Q: What does WC give for stishovite (SiO2) [P42/mnm]?
A: The ΔE relative to C2221 is -27.92 meV per atom.